Computed values

According to r2SCAN meta-GGA, TaVO5 (Pm) (at 3 GPa) (remark: doubtful) has an average electron effective mass of 1.06 m0. At the DFT (PBE) level, ordered Sn₀.₂Ge₀.₁Si₀.₇ (Cm) (+2% biaxial strain in the (010) plane, other dimensions held) (remark: doubtful: the gap is so narrow that the bands may be inverted) shows an average electron effective mass of 0.27 m0. According to DFT (PBE), theta-alumina (-2% biaxial strain in the (001) plane) has an average electron effective mass of 0.38 m0. According to DFT (PBEsol), LiCdF₃ (Pm3̄m) has an average electron effective mass of 0.49 m0. At the DFT (PBEsol) level, TiTeO4 (Cmmm) shows an average electron effective mass of 0.39 m0. According to DFT (PBE), a freestanding sheet of InSe (indium monoselenide) has an average electron effective mass of 0.18 m0. According to PBE+U, Hf₂TiVO₈ (Cm) (-2.25% uniaxial strain along [001]) (remark: doubtful) has an average electron effective mass of 4.31 m0. According to DFT (PBEsol), WO₃ (tungsten trioxide) (P4/nmm) (+1.5% uniaxial strain along [001]) (remark: doubtful) has an average electron effective mass of 0.24 m0. In experiments on unstrained WO3 (P21/c), the electron mass is 0.9 m_e (298 K, approximate value). According to r2SCAN meta-GGA, Ga₄Br₇ (R3̄m) has an average electron effective mass of 0.59 m0. At the PBE+D3(BJ) level, CdHgI4 (C2/m) shows an average electron effective mass of 0.45 m0. At the LDA+U level, Sr₂TiSnO₆ (Amm2) (remark: doubtful) shows an average electron effective mass of 0.68 m0. According to RPBE, BaInAs (P3m1) has an average electron effective mass of 0.44 m0. According to r2SCAN meta-GGA, LaLuAl₂O₆ (Pm) has an average electron effective mass of 0.57 m0. At the PW91 level, RbKMg₂F₆ (Fm3̄m) shows an average electron effective mass of 0.49 m0. At the DFT (PBE) level, BaCaTi₂O₆ (P4/mmm) (+1.5% biaxial strain in the (001) plane) shows an average electron effective mass of 0.58 m0. At the PBE+D3(BJ) level, germanium disulfide-II (-1.5% biaxial strain in the (110) plane, other dimensions held) shows an average electron effective mass of 0.65 m0. According to WC, CsInO₂ (P6₃/mmc) has an average electron effective mass of 0.28 m0. At the r2SCAN meta-GGA level, Mg₄ZnCdO₆ (Pm) (-0.5% biaxial strain in the (001) plane) shows an average electron effective mass of 0.32 m0. At the DFT (PBE) level, Pb₂YTaS₆ (C2/m) shows an average electron effective mass of 0.46 m0. According to DFT-LDA, PbCdTe₂ (P3m1) (at 1.5 GPa) has an average electron effective mass of 0.28 m0. According to PBEsol+D3, In₂GaAlO₆ (P6̄m2) has an average electron effective mass of 0.23 m0. According to DFT (PBEsol), a freestanding sheet of AlSe (aluminum monoselenide) has an average electron effective mass of 0.34 m0. At the r2SCAN meta-GGA level, KBaZrNbO₆ (F4̄3m) (on the lattice of KBaTiNbO6) shows an average electron effective mass of 0.48 m0. According to DFT-LDA, GaBP₂ (R3m) (remark: doubtful: the gap is so narrow that the bands may be inverted) has an average electron effective mass of 0.31 m0.